Crystal & Case & Functional & Remark & Result \\
\hline
CNC(CH3)NC on the (111) surface of rhodium precovered with 9.9 oxygen atoms per nm² & cell cross-section 1.01 nm^2 & RPBE//rev-vdW-DF2 & the same calculation in rev-vdW-DF2 missed its lab check on clean surfaces; the layer rearranges into a higher form than its reference, and a lower one may exist; the search may have missed a lower arrangement of the layer & formation energy w.r.t. CH$_4$(g) + NH$_3$(g) + H$_2$(g) 8.27 eV; adsorption energy penalty vs. the clean surface (positive = weaker binding) 1.98 eV \\
a-In-Ga-Zn-O (In:Ga:Zn = 4:2:3) containing an O_i defect & at a site where it rests at charge 0 as a peroxide ion, with O bonded to Ga at 1.96 Å, Zn at 2.07 Å, and O bonded to Zn at 2.19 Å, In at 2.29 Å, In at 2.37 Å, Fermi level at the conduction band minimum, against ½O2 & HISS & a learned potential made the glass; not checked against measurements, and a related check on crystals missed; a single hole may be bound too weakly; one site in one model & ΔE$_f$ (charge -1) 0.73 eV \\